Simulation summary

When K4FeO4 (P-1, #2) is calculated with r²SCAN+U, the atomic volume is 18.3 A^3/atom.

When CaPd10P3 (Fm-3m) is calculated with r²SCAN, the density of states at the Fermi level is 0.22 per eV per atom.

When Li3Al3SiO8 (R-3m, #166) is calculated with r²SCAN shifted to the HSE06 gap, the direct absorption onset at α = 1 μm⁻¹ is 8.47 eV, the theoretical offset of the absorption onset above the band gap is 0.22 eV, the direct absorption onset at α = 10 μm⁻¹ is 8.81 eV, the direct-transition absorption coefficient α(589 nm) is 0.00 per μm and the maximum theoretical PV efficiency for a 0.5-micrometer-thick absorber (direct absorption only) is 0.0 %.

When MgAg2In2 (Pmmn) is calculated with r²SCAN, the bulk resistivity times mean free path along the axis where the product is largest is 20.1 ×10⁻¹⁶ Ω m².